Simulation summary

Formula  Functional  Remark  Maximum zone-center phonon frequency (no LO-TO splitting) [cm-1]
1T-hafnium diselenide  rev-vdW-DF2  without LO-TO splitting  215